DFT results

BiSb3Se6 (space group Pm) / HSE06+D3(BJ) (remark: doubtful: it includes the strain energy of another functional's geometry) / ΔE_mix vs. R-3m Bi2Se3 and R-3m Sb2Se3: 0.228 meV/atom